KIBr₄ in I4/mcm by r2SCAN+rVV10 shifted to the HSE06 gap => long-wavelength refractive index 2.34, ε∞ 5.50, 589 nm refractive index 2.74, long-wavelength birefringence 0.452, refractive-index anisotropy at 589 nm 0.684, threshold energy for direct absorption of 1 per micrometer 2.66 eV
barium strontium cerium oxide BaSrCe₂O₆ in P2₁/m by r2SCAN shifted to the HSE06 gap => long-wavelength refractive index 2.04, ε∞ 4.18, 589 nm refractive index 2.10, long-wavelength birefringence 0.021, refractive-index anisotropy at 589 nm 0.022, Abbe's number 25
C₁₁H₁₈O₃S₂ in C2 by r2SCAN+rVV10 shifted to the HSE06 gap => long-wavelength refractive index 1.68, ε∞ 2.82, 589 nm refractive index 1.70, long-wavelength birefringence 0.066, refractive-index anisotropy at 589 nm 0.070, Abbe's number 48
Cs2TcICl5 in I4mm by r2SCAN+rVV10 shifted to the HSE06 gap => long-wavelength refractive index 1.97, ε∞ 3.88, 589 nm refractive index 2.09, long-wavelength birefringence 0.108, refractive-index anisotropy at 589 nm 0.178, threshold energy for direct absorption of 1 per micrometer 2.74 eV
CdReO₄Cl in C2/m by r2SCAN shifted to the HSE06 gap => long-wavelength refractive index 1.82, ε∞ 3.30, 589 nm refractive index 1.86, long-wavelength birefringence 0.032, refractive-index anisotropy at 589 nm 0.034, Abbe's number 28
BaSr3S4 in P4/mmm by r2SCAN+rVV10 shifted to the HSE06 gap => long-wavelength refractive index 2.08, ε∞ 4.34, 589 nm refractive index 2.17, long-wavelength birefringence 0.001, refractive-index anisotropy at 589 nm 0.001, Abbe's number 17
Sc2V4O9 in P2/c by r2SCAN+U shifted to the HSE06 gap => long-wavelength refractive index 2.25, ε∞ 5.05, 589 nm refractive index 2.41, long-wavelength birefringence 0.061, refractive-index anisotropy at 589 nm 0.128, threshold energy for direct absorption of 1 per micrometer 2.41 eV
Cu₃P₂Se₈ in P-3m1 by r2SCAN+rVV10 shifted to the HSE06 gap => long-wavelength refractive index 3.37, ε∞ 11.4, 589 nm refractive index 3.45, long-wavelength birefringence 0.180, refractive-index anisotropy at 589 nm 0.555, threshold energy for direct absorption of 1 per micrometer 1.04 eV